crystal & space group & case & method & remark & result \\
\hline
CMo & P-6m2, No. 187 & Zn substitutional on Mo & optB86b-vdW on r2SCAN geometries & not checked against measurements & heat of solution of zinc (references: bulk Zn and bulk Mo) 4.21 eV \\
Al$_{2}$Pt & Fm-3m, No. 225 & Bi substitutional on Al, Δμ$_{i}$ ≤ 0 and vacancy E$_{f}$ ≥ 0 as the only bounds on the rich limits, no limits from other compounds & DFT (r2SCAN) & not checked against measurements & solution energy of Bi under Pt-rich conditions, relative to bulk Bi 0.55 eV; solution energy of Bi under Al-rich conditions, relative to bulk Bi 2.00 eV \\
Si$_{2}$Ta & P6$_{2}$22, No. 180 & Be substitutional on Ta, Δμ$_{i}$ ≤ 0 and vacancy E$_{f}$ ≥ 0 as the only bounds on the rich limits, no limits from other compounds & optB86b-vdW on r2SCAN geometries & not checked against measurements & solution energy of Be under Ta-rich conditions, relative to bulk Be 3.33 eV; solution energy of Be under Si-rich conditions, relative to bulk Be 1.97 eV \\
CHf & Fm-3m, No. 225 & Ag in an interstitial position & RPBE on r2SCAN geometries & not checked against measurements; it pushes an atom of C off its site & heat of solution of Ag from bulk silver 8.15 eV \\
excess Ag atom in non-crystalline GeSe & - & charge state -1, E$_{F}$ at midgap, averaged over the lowest-energy site of each cell & HSE06 on r2SCAN geometries & not checked against measurements; a learned potential made the glass & insertion energy relative to an isolated Ag atom -2.29 eV \\
IrO$_{2}$ & P4$_{2}$/mnm, No. 136 & B in an interstitial position, lowest-energy site, B coordinated by 4 O, relative to α-rhombohedral B & r2SCAN+rVV10 on rescaled r2SCAN geometries & not checked against measurements & solution energy E$_{sol}$ excluding zero-point energy -0.53 eV \\
MoN & Pnma & S trapped at a vacancy of N, S next to 6 Mo and 6 N, including the vacancy's formation, S taken from S2 gas, removed N referred to the pure element & DFT (r2SCAN) & not checked against measurements; the defect's cell may have distorted, which slightly raises its energy & solution energy E$_{sol}$ excluding zero-point energy 1.23 eV; zero-point-corrected energy of solution ΔE$_{sol}$ 1.29 eV \\
excess Ge atom in non-crystalline Ru$_{80}$P$_{20}$ & - & initially placed in the largest voids and relaxed, averaged over sites & PBEsol on r2SCAN geometries & not checked against measurements; a learned potential made the glass & insertion energy relative to bulk Ge 0.03 eV \\